DFT results

Q: What does rev-vdW-DF2 give for CF3(ads) on clean Ru(0001) (coverage 0.99 × 10¹⁴ cm⁻², molecular state)?
A: The length of the shortest adsorbate-to-surface C-Ru bond is 2.10 angstrom.